Calculated properties

3C-SiC (F-43m), manganese atom occupying a silicon lattice site (Mn_{Si}), 3C polytype, charge -1, spin 2, about Cs symmetry, nucleus: Mn with 4 C at 2.01 to 2.02 Å, part of the defect and with the most spin by DD-PBE0 on HSE06 geometries (remark: not checked against measurements) -> C_Q(⁵⁵Mn) 25.6 MHz
wurtzite GaN (P63mc), manganese–zinc defect pair (Mn_{Ga}–Zn_{Ga}), charge 0, spin 3/2, about Cs symmetry, nucleus: Mn with 4 N at 1.81 to 1.94 Å, part of the defect and with the most spin by HSE (remark: not checked against measurements) -> C_Q(⁵⁵Mn) 73.6 MHz, η_EFG 0.78